Calculated properties

Formula, Space group, Case, measured, Functional, Theoretical min. direct gap [eV]
CdHg2S3, Cc, -, -, r2SCAN+D3(BJ)+SOC, 0.301
As1 Ga1 In1 P1, No. 25, -, -, HISS, 1.490
lanthanum(III) selenide (La2Se3), No. 11, "(100) slab, 8.2 Å thick", bulk La2Se3 (I-43d): band gap 2.3 eV, HSE06, 2.251
Ge1 Se3 Sn2(11-20) surface, No. 156, 8.2 Å thick, -, HSE06, 1.498
Al2 As3 Ga3 N2(11-20) surface, No. 160, 7.3 Å thick, -, PBEsol, 1.143
O3 Sr1(100) surface, No. 41, 11.7 Å thick, -, HSE12, 5.073
ordered HfSe1.25Te0.75, No. 6, -, -, N12-SX, 0.583
Cd2 In2 O5(11-20) surface, No. 160, 7.1 Å thick, -, HSEsol+SOC, 1.887